Simulation summary

Compound & System & Theory & Remark & Shortest Zn-Zn distance in the cluster [Å] & Shortest distance to a surface Ru atom [Å] & sum of the Bader charges of the cluster atoms [e] & net Hirshfeld spin moment of the cluster [Bohr magnetons] & Metal–support adhesion energy of the whole cluster, with the free cluster held in its adsorbed shape (positive if bound) [eV] \\
\hline
Zn_6 on Ru(0001)-(2×2)-O (0.25 ML, hcp sites) & energetically preferred flat adsorption geometry & r²SCAN+rVV10 & the slab's magnetism may be an artefact & 2.53 & 2.50 & 1.41 & 0.0 & 9.55 \\